First-principles data

PET-OMAD-S (machine-learned potential) run on Pb3GeSe4, 2D form finished: mixing energy relative to isostructural GeSe and PbSe sheets = 18.81 meV/atom